Computed values

formula, symmetry, case, functional, remark, energy of formation [eV]
Cu1 Pd1 Sn4, "Fmmm, No. 69", "neutral B at an interstitial site, 24-atom host supercell, chemical potentials taken from the elemental phases", DFT-PBEsol, doubtful, 2.29
Cl6 K1 Ni1 Rh1, "P312, No. 149", "neutral Cl-site vacancy, 27-atom host supercell, chemical potentials taken from the elemental phases", DFT-r2SCAN, doubtful: it includes the strain energy of another functional's geometry, 2.81
ordered In0.75Al0.25As, "R-3m, No. 166", "neutral antisite Al on the In sublattice (site 1 of 2), 32-atom host supercell, chemical potentials taken from the elemental phases", DFT (LDA), doubtful: it includes the strain energy of another functional's geometry, -0.06
Ba3 Hf2 Mo1 O9, "P-3m1, No. 164", "neutral O-site vacancy (next to 1 Hf and 1 Mo), 30-atom host supercell, chemical potentials taken from the elemental phases", BLYP, doubtful: it includes the strain energy of another functional's geometry, 6.15
barium hafnium sulfide, "Cmcm, No. 63", "neutral Ba-site vacancy, 30-atom host supercell, chemical potentials taken from the elemental phases", DFT (LDA), doubtful: it includes the strain energy of another functional's geometry, 6.45
ordered InP0.5Sb0.5, "Pm, No. 6", "neutral Sb self-interstitial, 24-atom host supercell, chemical potentials taken from the elemental phases", DFT-HSE06, doubtful: it includes the strain energy of another functional's geometry, 2.93
B4 Co3 Fe4 Ni1, "Amm2, No. 38", "neutral Co-site vacancy (next to 4 B, 4 Co, 4 Fe and 3 Ni), 36-atom host supercell, chemical potentials taken from the elemental phases", DFT-HSE06, doubtful: it includes the strain energy of another functional's geometry, 1.72
TaW3S5Se3, P1, "neutral Se vacancy (site 1 of 3), 24-atom cell, from the pure elements", PET-OMat-S (machine-learned potential), doubtful: it includes the strain energy of another functional's geometry, 2.95
Fe2 Ga1 Ru1, "F-43m, No. 216", "neutral antisite Ru on the Fe sublattice (next to 4 Fe and 4 Ru), 32-atom host supercell, chemical potentials taken from the elemental phases", PET-OMat-S (machine-learned potential), -, 0.79
Mg5Rh6Bi, C2/m, "neutral Mg-on-Rh antisite (8-fold site), 36-atom cell, from the pure elements", PET-MAD-S 1.6 (machine-learned potential), -, 0.65
BaLaBi, I4/mmm, "neutral La-on-Ba antisite, 30-atom cell, from the pure elements", DFT-PBEsol, -, 0.46
ordered Ba0.5Ca0.5RhGe, "P4mm, No. 99", "neutral antisite Rh on the Ge sublattice (site 1 of 2), 24-atom host supercell, chemical potentials taken from the elemental phases", DFT-HSE06, doubtful: it includes the strain energy of another functional's geometry, 1.88
Nb7Ru, I4/mmm, "neutral Ru vacancy, 32-atom cell, Nb-rich", DFT-r2SCAN, -, 3.12
Ga1 Ge1 Pt2 Sr1, "P4/nmm, No. 129", "neutral Ga self-interstitial, 30-atom host supercell, chemical potentials taken from the elemental phases", DFT-PBEsol, -, 1.42
In2 La6 O1, "Fm-3m, No. 225", "neutral In-site vacancy, 36-atom host supercell, chemical potentials taken from the elemental phases", r²SCAN+SOC, -, 3.54
Cr3 K1 S5, "C2/m, No. 12", "neutral S-site vacancy (site 4 of 5), 36-atom host supercell, chemical potentials taken from the elemental phases", DFT-HSE06, not the ground state; doubtful: it includes the strain energy of another functional's geometry, 2.70
MgCd2S2Se, Cm, "neutral S vacancy (site 4 of 4), 36-atom cell, from the pure elements", DFT-r2SCAN, -, 3.55
Hf3 S5 Te1, "P31m, No. 157", "neutral antisite S on the Te sublattice, 54-atom host supercell, chemical potentials taken from the elemental phases", optB86b-vdW, doubtful: it includes the strain energy of another functional's geometry, -1.42
Fe4 Ni8 Y1, "C2/m, No. 12", "neutral O at an interstitial site, 26-atom host supercell, chemical potentials taken from the elemental phases", DFT-r2SCAN, -, -1.68
Cu1 Sc2 Y1, "Cmcm, No. 63", "neutral antisite Sc on the Y sublattice, 32-atom host supercell, chemical potentials taken from the elemental phases", DFT-r2SCAN, -, 0.20
Ge3 Pd1 Pt7 Si5, "Pm, No. 6", "neutral Si-site vacancy (site 4 of 5), 32-atom host supercell, chemical potentials taken from the elemental phases", MS-PBEl, doubtful: it includes the strain energy of another functional's geometry, 1.26
ordered InTe0.375Se0.5S0.125, "P3m1, No. 156", "neutral Te-site vacancy (site 3 of 3), 48-atom host supercell, chemical potentials taken from the elemental phases", HSE06+D3(BJ), doubtful: it includes the strain energy of another functional's geometry, 2.12
In1 Ni6 Sn1, "P-6m2, No. 187", "neutral C at an interstitial site, 24-atom host supercell, chemical potentials taken from the elemental phases", DFT-r2SCAN, -, -0.08
Mg2 Mn1 Se3, "Cm, No. 8", "neutral Mn-site vacancy, 30-atom host supercell, chemical potentials taken from the elemental phases", BLYP, not the ground state; doubtful: it includes the strain energy of another functional's geometry, 2.43
LaCu2BiO2Te2, P4mm, "neutral Te-on-Cu antisite, 32-atom cell, from the pure elements", DFT-PBEsol, -, 2.05
Ga2 Pd1 Pt1 Zr2, "P-6m2, No. 187", "neutral Ga-site vacancy (next to 3 Pt), 36-atom host supercell, chemical potentials taken from the elemental phases", DFT-r2SCAN, -, 2.45
Al2 La6 O1, "Fm-3m, No. 225", "neutral La self-interstitial, 36-atom host supercell, chemical potentials taken from the elemental phases", DFT-PBEsol, doubtful, 1.72
chromium pentafluoride, "C2/c, No. 15", "neutral F-site vacancy (site 3 of 3), supercell size: 36 atoms, chemical potential limit: Cr-rich", DFT-r2SCAN, doubtful: it includes the strain energy of another functional's geometry, -1.98
Na2 P1 S4 Tl1, "I-42m, No. 121", "neutral antisite P on the Na sublattice, 32-atom host supercell, chemical potentials taken from the elemental phases", DFT-r2SCAN, -, 4.68
Co2 Ni1 Rb2 S4, "Fmmm, No. 69", "neutral Ni-site vacancy, 36-atom host supercell, chemical potentials taken from the elemental phases", DFT (LDA), doubtful: it includes the strain energy of another functional's geometry, 2.00
V3Al, Fm-3m, "neutral V-on-Al antisite, 32-atom cell, V-rich", SCAN+rVV10, doubtful: it includes the strain energy of another functional's geometry, -0.58
Cl6 Ge1 K1 V1, "P312, No. 149", "neutral Cl self-interstitial, 27-atom host supercell, chemical potentials taken from the elemental phases", DFT-r2SCAN, -, -0.49